Simulation summary

[r2SCAN on r2SCAN+rVV10 geometries] freestanding Hf₀.₅Zr₀.₅O₂ membrane with (111) faces and 6 cation layers, derived from the monoclinic P21/c polymorph, plane-by-plane Hf–Zr alternation, no passivation, Sr_Hf ×1 and V_O ×1 per 49 Å², dopants in the second cation plane (remark: the same calculation in r2SCAN+rVV10 missed its lab check): E_seg relative to the middle of the film (negative means favorable) = -1.290 eV per Sr
[one-shot HSE06 on r2SCAN+rVV10 orbitals and geometries] 7-cation-layer free-standing (100) slab of NaCl-type MgO (Fm-3m), bare 3×3 supercell of 79 Å² with 1 Sr substituting for Mg, dopants in the surface cation layer (remark: the same calculation in r2SCAN+rVV10 missed its lab check): E_seg relative to the middle of the film (negative means favorable) = -2.678 eV per Sr